## IrSnRhO$_{6}$ (P4$_{2}$nm)
r²SCAN results
total magnetic moment per atom: 0.00 μB per atom

## Co$_{6}$FeTi (P4/mmm)
r²SCAN results
total magnetic moment per atom: 1.42 μB per atom

## Y2CoAl3 (R-3m)
r²SCAN results
total magnetic moment per atom: 0.00 μB per atom

## Ta$_{2}$HfSe$_{4}$S$_{2}$ (Pm)
r²SCAN+rVV10 results
total magnetic moment per atom: 0.00 μB per atom

## TaCrPt2 (P4/mmm)
r²SCAN results
total magnetic moment per atom: 0.57 μB per atom

## NiTeSe$_{4}$ (C2/m)
r²SCAN+rVV10 results
total magnetic moment per atom: 0.05 μB per atom

## PtEuSb (Pnma)
r²SCAN results
total magnetic moment per atom: 0.00 μB per atom

## LiAgNpCl6 (P-31c)
r²SCAN+U results
total magnetic moment per atom: 0.33 μB per atom

## CrRhIr3 (Cm)
r²SCAN results
total magnetic moment per atom: 0.02 μB per atom

## FeHf$_{2}$P$_{2}$ (P6$_{3}$/mmc)
r²SCAN results
total magnetic moment per atom: 0.00 μB per atom

## Na5O5Pu (#12)
r²SCAN+U results
total magnetic moment per atom: 0.00 μB per atom

## U3Ni3Sn4 (I-43d)
r²SCAN results
total magnetic moment per atom: 0.00 μB per atom

## CoCr$_{2}$P$_{3}$ (Pm)
r²SCAN results
total magnetic moment per atom: 0.00 μB per atom

## Ni$_{9}$MnTa$_{2}$ (P4/mmm)
r²SCAN results
total magnetic moment per atom: 0.00 μB per atom

## ZrMnAl (Imma)
r²SCAN results
total magnetic moment per atom: 0.80 μB per atom

## MoK$_{2}$OCl$_{5}$ (Pnma)
r²SCAN+U+rVV10 results
total magnetic moment per atom: 0.00 μB per atom